Computed values

We ran hybrid DFT (HSE06) on Cs₃CoFe₃O₈ (space group P3m1) and found that its net magnetic moment is 0.00 μB per atom. We ran DFT (r2SCAN) on NdW₂O₇ (space group Cmcm) (remark: 4f moments left out) and found that its net magnetic moment is 0.00 μB per atom. When Zn2MoO5 (space group Pnnm) is calculated with DFT (r2SCAN), the net magnetic moment is 0.00 μB per atom. When MgCo₂Be₈Si (space group R3m) is calculated with DFT (r2SCAN), the net magnetic moment is 0.00 μB per atom. When Ta₃Cu (space group Pm-3n) is calculated with DFT (r2SCAN), the net magnetic moment is 0.14 μB per atom. When InRuO₄ (space group R-3m) is calculated with DFT (r2SCAN) (remark: the magnetic order is undecided), the net magnetic moment is 0.17 μB per atom. When MgAlAsTe (space group R3m) is calculated with r2SCAN+rVV10, the net magnetic moment is 0.00 μB per atom. When CaAg₂HfO₄ (space group Pbcm) is calculated with DFT (r2SCAN), the net magnetic moment is 0.00 μB per atom.